Simulation summary

Compound & Case & Theory & Remark & Dopant or impurity segregation energy, bulk Mo substitutional site as zero (negative if trapped) [eV] \\
\hline
Sb at the Σ3 (111)[1-10] symmetric tilt grain boundary in bcc Mo & substituting for Mo 2.9 Å from the boundary plane, one solute atom per 0.69 nm² & r²SCAN & this method missed its lab check & -0.11 \\